Simulation summary

Task: estimate the DFT (LDA) result for FeSi [P6$_3$/mmc] (initial structure: wurtzite) (remark: doubtful).
Answer: energy relative to the P213 structure 849.9 meV/atom

Q: What does DFT-PBE give for stishovite (SiO$_2$)?
A: The energy relative to the P213 structure is 191.1 meV/atom.